First-principles data

r2SCAN run on Ba₃In₂As₄ (space group C2/c) finished: formation energy = -1.1 eV/atom
r²SCAN+rVV10 run on FeCoSi (space group P-3m1) finished: formation energy = -0.4 eV/atom
rev-vdW-DF2 run on CsSrI₃ (space group P4/mmm) finished: formation energy = -1.6 eV/atom
r2SCAN run on K₄SiSe₄ (space group P-42₁c) finished: formation energy = -1.2 eV/atom
r²SCAN+U run on cubic double perovskite Sr2MnMoO6 (space group Fm-3m) finished: formation energy = -2.6 eV/atom
r²SCAN+rVV10 run on Y₄BiO₄Cl (space group C2/m) finished: formation energy = -3.2 eV/atom
r2SCAN run on Mn₂NiPtSb₂ (space group P-4m2) finished: formation energy = -0.5 eV/atom
r2SCAN run on AgV₂S₄ (space group I4₁/amd) finished: formation energy = -0.9 eV/atom